DFT results

N on O's site in amorphous InGaZnO4 of low density (5.53 g/cm³), at an O site originally bonded to Zn at 1.96 Å, In at 2.05 Å, In at 2.07 Å by HSE06 (remark: a learned potential made the glass; not checked against measurements, and a related check on crystals missed; a single hole may be bound too weakly; one site in one model) → charge-state transition level (0/-) under the CBM 0.59 eV, charge-state transition level (0/-) referenced to the VBM 1.78 eV